Computed values

Crystal; Case; Theory; Remark; Arrhenius Ea of the reaction from the adsorbed state at 250 °C [eV]; log10 of the prefactor of the reaction from the adsorbed state in s⁻¹ at 250 °C; log k (base 10, k in s⁻¹) for the surface reaction from the adsorbed state at 250 °C; Decadic logarithm of the reverse reaction rate constant, k in s⁻¹, at 250 °C; log10 of the reactive sticking probability at 250 °C
methylated a-SiO2 representing SiOCH, with surface densities of 2.8 nm⁻² for Si-CH3 and 1.4 nm⁻² for OH; "reaction Ru(tmm)(CO)3 → Ru(tmm)(CO)2* + CO (Ru(tmm)(CO)3 = tricarbonyl(trimethylenemethane)ruthenium) at a full inhibitor layer of butyl(dimethylamino)dimethylsilane (bound by SiMe2(nBu)(NMe2) + H* → SiC6H15* + C2H7N; 0.7 per nm²), 1.45 nm² supercell, gas pressure 10 Pa"; transition-state theory on r²SCAN+rVV10; "not checked against measurements; from a constrained structure, not a true saddle; one patch of a glass that a learned potential made; the slab may have a lower form; with estimated vibrations"; 2.00; 13.1; -6.2; 12.5; -19.3